Calculated properties

Pb5ZnSe6 (space group C2/m), uniaxially strained by +1% along [001]; vdW-DF2 (remark: doubtful); me*: 0.19 m_e